DFT results

formula & case & functional & remark & result \\
\hline
hydroxylated (101) surface of α-cristobalite SiO2, 4.9 OH nm⁻², all single silanols & reaction O-Hf(MeCp)2(OMe)* + O3 → O-Hf(MeCp)(OMe)(MeCpO3)* (oxidant's insertion; following O-H* + Hf(MeCp)2Me(OMe) → O-Hf(MeCp)2(OMe)* + CH4; the grafted Hf is bonded to one O of the surface), 1.63 nm² surface cell & HSE06-D3(BJ)//r²SCAN+rVV10 with a ωB97M-V cluster correction & not checked against measurements; one determinant describes ozone poorly & transition-state energy relative to an intermediate -0.09 eV; E_a,overall (largest energy increase from any state to a later one) 0.00 eV \\
H/4H-SiC(0001) (one H on every first-layer Si) & reaction Si-H* + HfCl4 → Si-Cl* + HfHCl3, 0.98 nm² supercell & rev-vdW-DF2//r²SCAN+rVV10 & r2SCAN+rVV10 missed its lab check on barriers; on the hexagonally stacked one of this polytype's two terraces & activation barrier from the adsorbed state 1.58 eV; transition-state energy referenced to the reactants at infinite separation 1.28 eV \\
Si(111) whose top-layer Si atoms each carry one H & etch step H2O2(g) → H2O (near the surface, with no covalent bond to it) + O (on its neighbour Si and the site's own Si), with the surface's Si-Si (the named bond) parted (the first reaction of H2O2 near the Si-Si back bond of (*Si)3SiF), 1.15 nm² surface cell & r²SCAN+rVV10 & this method missed its lab check on barriers; another bond may react more easily & activation energy from the adsorbed state 0.70 eV; energy of the TS referenced to the separated reactants 0.41 eV; reverse activation barrier, E_a,rev 5.33 eV; E_a,overall (largest rise from any state to a later one) 0.70 eV \\
clean Ir(111) & reaction SiMe3(NMe2) → SiMe3* + NMe2* (SiMe3(NMe2) = (dimethylamino)trimethylsilane), 1.02 nm² supercell & r²SCAN+rVV10 & this method missed its lab check on barriers; a structure isn't fully relaxed & activation barrier from the adsorbed state 1.08 eV; transition-state energy referenced to the reactants at infinite separation -0.34 eV \\